Task: estimate the HSE06 with spin-orbit coupling where it matters, averaged at 300 K, over all directions result for AgRhS2 in R3m, #160.
Answer: direction-averaged hole mass from HSE06 0.90 m₀

Task: estimate the r²SCAN result for PrRh3B(221) in Pm-3m, #221.
Answer: surface energy σ 2.09 J/m^2

Q: What does r2SCAN+rVV10 give for Ca2TlPb5 in Pbam, #55?
A: The net spin moment is 0.00 Bohr magnetons per atom.

Task: estimate the r²SCAN result for YZrO3 in C2, #5.
Answer: incompressibility 168 GPa

Q: What does r2SCAN+rVV10 give for Ca4LaTe5 in I4/mmm?
A: The ΔE_f is -1.89 eV per atom.

Q: What does r2SCAN+rVV10 give for Sc4SiTe3 in P2/c, #13?
A: The mean atomic volume is 24.2 Å³ per atom.

Task: estimate the r2SCAN, from the optical spectrum result for Tb3Co2Ge3 in Cmcm, #63 (wavelength: 633, thickness: 10).
Answer: free-carrier plasma frequency ω_p 1.92 eV

Task: estimate the r²SCAN result for Sc3Zn3N(110) in Fd-3m, #227.
Answer: surface energy σ 1.68 J/m^2